DFT results

the gas-phase reaction CrO2F2 → CrO2F + F was studied in a collision-limit estimate on ωB97M-V//PBE0-D3(BJ) (remark: not checked against measurements), where its upper bound on log10(k∞/s⁻¹) at 200 °C equals -25.4, its upper bound on log10(k∞/s⁻¹) at 300 °C equals -17.8 and its upper bound on log10(k∞/s⁻¹) at 400 °C equals -12.5. Within a collision-limit estimate on PBE0-D3(BJ), the gas-phase reaction Mo(O)Me4 → Mo(O)Me3 + Me (remark: not checked against measurements) is found to have an upper bound on log10(k∞/s⁻¹) at 200 °C of 5.1, an upper bound on log10(k∞/s⁻¹) at 300 °C of 7.5 and an upper bound on log10(k∞/s⁻¹) at 400 °C of 9.3. the gas-phase reaction AlEt3(PH3) → AlEt3 + PH3 was studied in a collision-limit estimate on CCSD(T)//PBE0-D3(BJ) (remark: not checked against measurements), where its upper bound on log10(k∞/s⁻¹) at 200 °C equals 12.2. Within a collision-limit estimate on PBE0-D3(BJ), the gas-phase reaction Sb(vinyl)3 → Sb(vinyl)2 + vinyl (remark: not checked against measurements) is found to have an upper bound on log10(k∞/s⁻¹) at 200 °C of -9.5, an upper bound on log10(k∞/s⁻¹) at 300 °C of -4.6 and an upper bound on log10(k∞/s⁻¹) at 400 °C of -1.1. Within a collision-limit estimate on ωB97M-V//PBE0-D3(BJ), the gas-phase reaction YF2 → YF + F (remark: not checked against measurements) is found to have an upper bound on log10(k∞/s⁻¹) at 200 °C of -51.2, an upper bound on log10(k∞/s⁻¹) at 300 °C of -39.6 and an upper bound on log10(k∞/s⁻¹) at 400 °C of -31.4. Within a collision-limit estimate on PBE0-D3(BJ), the gas-phase reaction Ge(NHMe)4 → Ge(NHMe)3 + NHMe (remark: not checked against measurements) is found to have an upper bound on log10(k∞/s⁻¹) at 200 °C of -14.9, an upper bound on log10(k∞/s⁻¹) at 300 °C of -8.9 and an upper bound on log10(k∞/s⁻¹) at 400 °C of -4.6. Within a collision-limit estimate on PBE0-D3(BJ), the gas-phase reaction BiF2 → BiF + F (remark: not checked against measurements; spin-orbit coupling is treated only roughly) is found to have an upper bound on log10(k∞/s⁻¹) at 200 °C of -23.8, an upper bound on log10(k∞/s⁻¹) at 300 °C of -16.9 and an upper bound on log10(k∞/s⁻¹) at 400 °C of -12.1. Within a collision-limit estimate on PBE0-D3(BJ), the gas-phase reaction As(NHMe)3 → As(NHMe)2 + NHMe (remark: not checked against measurements) is found to have an upper bound on log10(k∞/s⁻¹) at 200 °C of -8.8, an upper bound on log10(k∞/s⁻¹) at 300 °C of -3.9 and an upper bound on log10(k∞/s⁻¹) at 400 °C of -0.4. Within a collision-limit estimate on ωB97M(2)//PBE0-D3(BJ), the gas-phase reaction Fe(acac)2 → Fe(acac) + acac (acac: acetylacetonato) (remark: not checked against measurements; a ground state's spin is unsure) is found to have an upper bound on log10(k∞/s⁻¹) at 200 °C of -31.8, an upper bound on log10(k∞/s⁻¹) at 300 °C of -22.6 and an upper bound on log10(k∞/s⁻¹) at 400 °C of -16.2. the gas-phase reaction [La(OtBu)3]2 → 2 La(OtBu)3 was studied in a collision-limit estimate on r2SCAN-D4//PBE0-D3(BJ) (remark: not checked against measurements), where its upper bound on log10(k∞/s⁻¹) at 200 °C equals -4.3, its upper bound on log10(k∞/s⁻¹) at 300 °C equals 0.0 and its upper bound on log10(k∞/s⁻¹) at 400 °C equals 3.0. Within a collision-limit estimate on ωB97M(2)//PBE0-D3(BJ), the gas-phase reaction GaCl2(OAc) → GaCl2 + OAc (remark: not checked against measurements) is found to have an upper bound on log10(k∞/s⁻¹) at 200 °C of -30.7, an upper bound on log10(k∞/s⁻¹) at 300 °C of -22.0 and an upper bound on log10(k∞/s⁻¹) at 400 °C of -15.8. the gas-phase reaction ZnMe(OMe) → ZnMe + OMe was studied in a collision-limit estimate on r2SCAN-D4//PBE0-D3(BJ) (remark: not checked against measurements), where its upper bound on log10(k∞/s⁻¹) at 200 °C equals -20.1, its upper bound on log10(k∞/s⁻¹) at 300 °C equals -13.5 and its upper bound on log10(k∞/s⁻¹) at 400 °C equals -8.9. the gas-phase reaction ScCl3(NHMe2) → ScCl3 + HNMe2 was studied in a collision-limit estimate on ωB97M-V//PBE0-D3(BJ) (remark: not checked against measurements), where its upper bound on log10(k∞/s⁻¹) at 200 °C equals -0.9, its upper bound on log10(k∞/s⁻¹) at 300 °C equals 2.4 and its upper bound on log10(k∞/s⁻¹) at 400 °C equals 4.8. Within a collision-limit estimate on ωB97M-V//PBE0-D3(BJ), the gas-phase reaction Si(CH2tBu)(NMe2)3 → Si(NMe2)3 + CH2tBu (remark: not checked against measurements) is found to have an upper bound on log10(k∞/s⁻¹) at 200 °C of -19.9, an upper bound on log10(k∞/s⁻¹) at 300 °C of -12.6 and an upper bound on log10(k∞/s⁻¹) at 400 °C of -7.5. the gas-phase reaction Sn(OEt)4 → Sn(OEt)3 + OEt was studied in a collision-limit estimate on PBE0-D3(BJ) (remark: not checked against measurements), where its upper bound on log10(k∞/s⁻¹) at 200 °C equals -10.6, its upper bound on log10(k∞/s⁻¹) at 300 °C equals -5.0 and its upper bound on log10(k∞/s⁻¹) at 400 °C equals -1.0. Within a collision-limit estimate on ωB97M(2)//PBE0-D3(BJ), the gas-phase reaction VI2 → VI + I (remark: not checked against measurements) is found to have an upper bound on log10(k∞/s⁻¹) at 200 °C of -19.8, an upper bound on log10(k∞/s⁻¹) at 300 °C of -13.4 and an upper bound on log10(k∞/s⁻¹) at 400 °C of -9.0. Within a collision-limit estimate on PBE0-D3(BJ), the gas-phase reaction Cr(PF3)3 → Cr(PF3)2 + PF3 (remark: not checked against measurements; a ground state's spin is unsure) is found to have an upper bound on log10(k∞/s⁻¹) at 200 °C of 5.9, an upper bound on log10(k∞/s⁻¹) at 300 °C of 8.1 and an upper bound on log10(k∞/s⁻¹) at 400 °C of 9.6. the gas-phase reaction ZnCl(NCO) → ZnCl + NCO was studied in a collision-limit estimate on CCSD(T)//PBE0-D3(BJ) (remark: not checked against measurements), where its upper bound on log10(k∞/s⁻¹) at 200 °C equals -29.9, its upper bound on log10(k∞/s⁻¹) at 300 °C equals -21.6 and its upper bound on log10(k∞/s⁻¹) at 400 °C equals -15.7. the gas-phase reaction [Mg(SiH3)2]2 → 2 Mg(SiH3)2 was studied in a collision-limit estimate on CCSD(T)//PBE0-D3(BJ) (remark: not checked against measurements), where its upper bound on log10(k∞/s⁻¹) at 200 °C equals 8.9, its upper bound on log10(k∞/s⁻¹) at 300 °C equals 10.6 and its upper bound on log10(k∞/s⁻¹) at 400 °C equals 11.8. Within a collision-limit estimate on ωB97M-V//PBE0-D3(BJ), the gas-phase reaction Cu(iPrCp)2 → Cu(iPrCp) + iPrCp (remark: not checked against measurements; the functionals disagree widely) is found to have an upper bound on log10(k∞/s⁻¹) at 200 °C of -0.7, an upper bound on log10(k∞/s⁻¹) at 300 °C of 3.1 and an upper bound on log10(k∞/s⁻¹) at 400 °C of 5.7. Within a collision-limit estimate on r2SCAN-D4//PBE0-D3(BJ), the gas-phase reaction IrCl2 → IrCl + Cl (remark: not checked against measurements; spin-orbit coupling is treated only roughly) is found to have an upper bound on log10(k∞/s⁻¹) at 200 °C of -29.1, an upper bound on log10(k∞/s⁻¹) at 300 °C of -21.1 and an upper bound on log10(k∞/s⁻¹) at 400 °C of -15.5. Within a collision-limit estimate on PBE0-D3(BJ), the gas-phase reaction V(NtBu)(NEt2)3 → V(NtBu)(NEt2)2 + NEt2 (remark: not checked against measurements) is found to have an upper bound on log10(k∞/s⁻¹) at 200 °C of -7.5, an upper bound on log10(k∞/s⁻¹) at 300 °C of -2.5 and an upper bound on log10(k∞/s⁻¹) at 400 °C of 1.1. Within a collision-limit estimate on ωB97M(2)//PBE0-D3(BJ), the gas-phase reaction Fe(C6H6)(dmbd) → Fe(dmbd) + C6H6 (dmbd: 2,3-dimethylbutadiene) (remark: not checked against measurements; far from the other functionals) is found to have an upper bound on log10(k∞/s⁻¹) at 200 °C of -32.1, an upper bound on log10(k∞/s⁻¹) at 300 °C of -22.9 and an upper bound on log10(k∞/s⁻¹) at 400 °C of -16.5. Within a collision-limit estimate on ωB97M-V//PBE0-D3(BJ), the gas-phase reaction AlMe(OH)2 → Al(OH)2 + Me (remark: not checked against measurements) is found to have an upper bound on log10(k∞/s⁻¹) at 200 °C of -22.4, an upper bound on log10(k∞/s⁻¹) at 300 °C of -15.4 and an upper bound on log10(k∞/s⁻¹) at 400 °C of -10.5. Within a collision-limit estimate on CCSD(T)//PBE0-D3(BJ), the gas-phase reaction Ta(OH)3 → Ta(OH)2 + OH (remark: not checked against measurements; a ground state's spin is unsure) is found to have an upper bound on log10(k∞/s⁻¹) at 200 °C of -40.1, an upper bound on log10(k∞/s⁻¹) at 300 °C of -30.2 and an upper bound on log10(k∞/s⁻¹) at 400 °C of -23.3. Within a collision-limit estimate on CCSD(T)//PBE0-D3(BJ), the gas-phase reaction IrCp(CO)(NH3) → IrCp(CO) + NH3 (remark: not checked against measurements; a ground state's spin is unsure) is found to have an upper bound on log10(k∞/s⁻¹) at 200 °C of 1.1, an upper bound on log10(k∞/s⁻¹) at 300 °C of 4.1 and an upper bound on log10(k∞/s⁻¹) at 400 °C of 6.1. Within a collision-limit estimate on CCSD(T)//PBE0-D3(BJ), the gas-phase reaction [AlCl2(NMe2)]2 → 2 AlCl2(NMe2) (remark: not checked against measurements) is found to have an upper bound on log10(k∞/s⁻¹) at 200 °C of -9.8, an upper bound on log10(k∞/s⁻¹) at 300 °C of -4.5 and an upper bound on log10(k∞/s⁻¹) at 400 °C of -0.9. the gas-phase reaction AlMeCl2 → AlCl2 + Me was studied in a collision-limit estimate on r2SCAN-D4//PBE0-D3(BJ) (remark: not checked against measurements), where its upper bound on log10(k∞/s⁻¹) at 200 °C equals -17.7, its upper bound on log10(k∞/s⁻¹) at 300 °C equals -11.5 and its upper bound on log10(k∞/s⁻¹) at 400 °C equals -7.1. Within a collision-limit estimate on ωB97M-V//PBE0-D3(BJ), the gas-phase reaction In(NH2)2(NMe2) → In(NH2)(NMe2) + NH2 (remark: not checked against measurements) is found to have an upper bound on log10(k∞/s⁻¹) at 200 °C of -15.0, an upper bound on log10(k∞/s⁻¹) at 300 °C of -9.2 and an upper bound on log10(k∞/s⁻¹) at 400 °C of -5.1. Within a collision-limit estimate on ωB97M(2)//PBE0-D3(BJ), the gas-phase reaction YCl2(OEt) → YCl2 + OEt (remark: not checked against measurements) is found to have an upper bound on log10(k∞/s⁻¹) at 200 °C of -35.0, an upper bound on log10(k∞/s⁻¹) at 300 °C of -25.6 and an upper bound on log10(k∞/s⁻¹) at 400 °C of -18.9. Within a collision-limit estimate on ωB97M(2)//PBE0-D3(BJ), the gas-phase reaction W(CO)5(py) → W(CO)4(py) + CO (py: pyridine) (remark: not checked against measurements) is found to have an upper bound on log10(k∞/s⁻¹) at 200 °C of -1.0, an upper bound on log10(k∞/s⁻¹) at 300 °C of 2.4 and an upper bound on log10(k∞/s⁻¹) at 400 °C of 4.8. Within a collision-limit estimate on CCSD(T)//PBE0-D3(BJ), the gas-phase reaction Al(tBu)3 → Al(tBu)2 + tBu (remark: not checked against measurements) is found to have an upper bound on log10(k∞/s⁻¹) at 200 °C of -9.8, an upper bound on log10(k∞/s⁻¹) at 300 °C of -4.4 and an upper bound on log10(k∞/s⁻¹) at 400 °C of -0.7.